Simulation summary

monoclinic hafnia, substitutional Se on the O site, most favourable atomic arrangement for each defect charge | HSE (remark: not checked against measurements) | minimum principal component of the elastic dipole tensor for q = 0 (positive = expansive) -1.1 eV | second-largest principal component of the elastic dipole tensor for charge state 0 (positive if the defect expands the lattice) 11.3 eV | largest eigenvalue of the defect force-dipole tensor at charge 0 (positive when the defect expands the lattice) 29.2 eV